Calculated properties

r2SCAN+SOC gives triclinic K2O26PdS8 (space group P-1, no. 2) a VB spin splitting of 0.00 meV, a spin-splitting parameter α of the valence band of 0.00 eV Å, a CB spin splitting of 0.00 meV and a conduction-band spin-splitting coefficient α of 0.00 eV Å.

r2SCAN+SOC gives rhombohedral Br8Cs5Rb3 (space group R-3m, no. 166) a VB spin splitting of 0.00 meV, a spin-splitting parameter α of the valence band of 0.00 eV Å, a CB spin splitting of 0.00 meV and a conduction-band spin-splitting coefficient α of 0.00 eV Å.

r2SCAN+SOC gives trigonal Br6GaHfNa (space group P-31c, no. 163) a VB spin splitting of 0.00 meV, a spin-splitting parameter α of the valence band of 0.00 eV Å, a CB spin splitting of 0.00 meV and a conduction-band spin-splitting coefficient α of 0.00 eV Å.

r2SCAN+SOC predicts that triclinic Al2BaO14P4 (space group P-1, no. 2) has a VB spin splitting of 0.00 meV, a spin-splitting parameter α of the valence band of 0.00 eV Å, a CB spin splitting of 0.00 meV and a conduction-band spin-splitting coefficient α of 0.00 eV Å.

r2SCAN+SOC predicts that orthorhombic K2LiNaS2 (space group Ibam, no. 72) has a VB spin splitting of 0.00 meV, a spin-splitting parameter α of the valence band of 0.00 eV Å, a CB spin splitting of 0.00 meV and a conduction-band spin-splitting coefficient α of 0.00 eV Å.

r2SCAN+SOC gives triclinic O9Se3Y2 (space group P-1, no. 2) a VB spin splitting of 0.00 meV, a spin-splitting parameter α of the valence band of 0.00 eV Å, a CB spin splitting of 0.00 meV and a conduction-band spin-splitting coefficient α of 0.00 eV Å.

r2SCAN+SOC gives monoclinic Ba2CdPSb (space group P2_1/m, no. 11) a VB spin splitting of 0.00 meV, a spin-splitting parameter α of the valence band of 0.00 eV Å, a CB spin splitting of 0.00 meV and a conduction-band spin-splitting coefficient α of 0.00 eV Å.

r2SCAN+SOC predicts that triclinic C10H10N4PtS4 (space group P-1, no. 2) has a VB spin splitting of 0.00 meV, a spin-splitting parameter α of the valence band of 0.00 eV Å, a CB spin splitting of 0.00 meV and a conduction-band spin-splitting coefficient α of 0.00 eV Å.

r2SCAN+SOC gives RbBeAs (space group C2/m) a VB spin splitting of 0.00 meV, a spin-splitting parameter α of the valence band of 0.00 eV Å, a CB spin splitting of 0.00 meV and a conduction-band spin-splitting coefficient α of 0.00 eV Å.

r2SCAN+SOC gives La4O4(PO4)Cl (space group Pmn21) a VB spin splitting of 0.00 meV and a CB spin splitting of 0.00 meV.

r2SCAN+SOC predicts that monoclinic CaO8P2Ti (space group C2/c, no. 15) has a VB spin splitting of 0.00 meV, a spin-splitting parameter α of the valence band of 0.00 eV Å, a CB spin splitting of 0.00 meV and a conduction-band spin-splitting coefficient α of 0.00 eV Å.

r2SCAN+SOC predicts that triclinic BaH6N2Se2 (space group P-1, no. 2) has a VB spin splitting of 0.00 meV, a spin-splitting parameter α of the valence band of 0.00 eV Å, a CB spin splitting of 0.00 meV and a conduction-band spin-splitting coefficient α of 0.00 eV Å.

r2SCAN+SOC gives rhombohedral HI2La (space group R3m, no. 160) a VB spin splitting of 2 meV and a CB spin splitting of 0.00 meV.

r2SCAN+SOC predicts that cubic Cl6Cs2CuSb (space group Fm-3m, no. 225) has a VB spin splitting of 0.00 meV, a spin-splitting parameter α of the valence band of 0.00 eV Å, a CB spin splitting of 0.00 meV and a conduction-band spin-splitting coefficient α of 0.00 eV Å.

r2SCAN+SOC gives CaY2Se2S2 (space group P2/m) a VB spin splitting of 0.00 meV, a spin-splitting parameter α of the valence band of 0.00 eV Å, a CB spin splitting of 0.00 meV and a conduction-band spin-splitting coefficient α of 0.00 eV Å.

r2SCAN+SOC gives Fr3GeS3 (space group C2/m) a VB spin splitting of 0.00 meV, a spin-splitting parameter α of the valence band of 0.00 eV Å, a CB spin splitting of 0.00 meV and a conduction-band spin-splitting coefficient α of 0.00 eV Å.

r2SCAN+SOC predicts that tetragonal AsCsMg4P2 (space group P4/mmm, no. 123) has a VB spin splitting of 0.00 meV, a spin-splitting parameter α of the valence band of 0.00 eV Å, a CB spin splitting of 0.00 meV and a conduction-band spin-splitting coefficient α of 0.00 eV Å.

r2SCAN+SOC predicts that rhombohedral BaCaISb (space group R-3m, no. 166) has a VB spin splitting of 0.00 meV, a spin-splitting parameter α of the valence band of 0.00 eV Å, a CB spin splitting of 0.00 meV and a conduction-band spin-splitting coefficient α of 0.00 eV Å.

r2SCAN+SOC gives KBe2P3O10 (space group C2/c) a VB spin splitting of 0.00 meV, a spin-splitting parameter α of the valence band of 0.00 eV Å, a CB spin splitting of 0.00 meV and a conduction-band spin-splitting coefficient α of 0.00 eV Å.

r2SCAN+SOC gives monoclinic Cl5P (space group C2/m, no. 12) a VB spin splitting of 0.00 meV, a spin-splitting parameter α of the valence band of 0.00 eV Å, a CB spin splitting of 0.00 meV and a conduction-band spin-splitting coefficient α of 0.00 eV Å.

r2SCAN+SOC gives triclinic C14H24Br3CoN4 (space group P-1, no. 2) a VB spin splitting of 0.00 meV, a spin-splitting parameter α of the valence band of 0.00 eV Å, a CB spin splitting of 0.00 meV and a conduction-band spin-splitting coefficient α of 0.00 eV Å.

r2SCAN+SOC gives monoclinic BrKN (space group C2/m, no. 12) a VB spin splitting of 0.00 meV, a spin-splitting parameter α of the valence band of 0.00 eV Å, a CB spin splitting of 0.00 meV and a conduction-band spin-splitting coefficient α of 0.00 eV Å.

r2SCAN+SOC gives apatite-type ClO12P3Sr5 a VB spin splitting of 0.00 meV, a spin-splitting parameter α of the valence band of 0.00 eV Å, a CB spin splitting of 0.00 meV and a conduction-band spin-splitting coefficient α of 0.00 eV Å.

r2SCAN+SOC predicts that Rb5NpO6 (space group C2/m) has a VB spin splitting of 0.00 meV, a spin-splitting parameter α of the valence band of 0.00 eV Å, a CB spin splitting of 0.00 meV and a conduction-band spin-splitting coefficient α of 0.00 eV Å.

r2SCAN+SOC predicts that tetragonal I4K3Tl (space group I4/mmm, no. 139) has a VB spin splitting of 0.00 meV, a spin-splitting parameter α of the valence band of 0.00 eV Å, a CB spin splitting of 0.00 meV and a conduction-band spin-splitting coefficient α of 0.00 eV Å.

r2SCAN+SOC gives rhombohedral LuN2Y (space group R-3m, no. 166) a VB spin splitting of 0.00 meV, a spin-splitting parameter α of the valence band of 0.00 eV Å, a CB spin splitting of 0.00 meV and a conduction-band spin-splitting coefficient α of 0.00 eV Å.

r2SCAN+SOC gives triclinic AsNbO4 (space group P-1, no. 2) a VB spin splitting of 0.00 meV, a spin-splitting parameter α of the valence band of 0.00 eV Å, a CB spin splitting of 0.00 meV and a conduction-band spin-splitting coefficient α of 0.00 eV Å.

r2SCAN+SOC predicts that hexagonal Ge2K3LaO7 (space group P6_3/mmc, no. 194) has a VB spin splitting of 0.00 meV, a spin-splitting parameter α of the valence band of 0.00 eV Å, a CB spin splitting of 0.00 meV and a conduction-band spin-splitting coefficient α of 0.00 eV Å.

r2SCAN+SOC predicts that rhombohedral F6Na2SbTl (space group R3, no. 146) has a VB spin splitting of 4 meV, a CB spin splitting of 15 meV and a conduction-band spin-splitting coefficient α of 0.26 eV Å.

r2SCAN+SOC gives rhombohedral As2CaIn2O7 (space group R32, no. 155) a VB spin splitting of 0.00 meV and a CB spin splitting of 0.00 meV.

r2SCAN+SOC predicts that orthorhombic InK5O4 (space group Pmmn, no. 59) has a VB spin splitting of 0.00 meV, a spin-splitting parameter α of the valence band of 0.00 eV Å, a CB spin splitting of 0.00 meV and a conduction-band spin-splitting coefficient α of 0.00 eV Å.

r2SCAN+SOC gives rhombohedral As3RbZn4 (space group R-3m, no. 166) a VB spin splitting of 0.00 meV, a spin-splitting parameter α of the valence band of 0.00 eV Å, a CB spin splitting of 0.00 meV and a conduction-band spin-splitting coefficient α of 0.00 eV Å.